InGaZnO4 quenched into the amorphous state at 3 K ps⁻¹, O atom (neighbours Ga at 1.86 Å (which has 5 O), Zn at 1.88 Å (5 O), In at 2.10 Å (6 O), Zn at 2.15 Å (5 O)), non-defective cell, melt-quench realization 3, spectrum broadened by 1 eV, photon energies calibrated using the experimental ZnO peak / r2SCAN with a full core hole (remark: not checked against measurements; a learned potential made the glass) / O K-edge XAS peak cross-section (1st of 3 peaks): 0.90 Mb / σ_abs at O K-edge peak 2 of 3: 0.81 Mb / O K-edge XANES intensity at the top of peak 3 of 3 (as a cross section): 0.98 Mb
amorphous In-Ga-O with In:Ga = 1:1, mean spectrum of 8 random O atoms, non-defective cell, melt-quench realization 2, spectrum broadened by 1 eV, photon energies calibrated using the experimental ZnO peak / r2SCAN with half a core hole (remark: not checked against measurements; a learned potential made the glass) / O K-edge XAS peak cross-section (1st of 2 peaks): 0.88 Mb / σ_abs at O K-edge peak 2 of 2: 0.98 Mb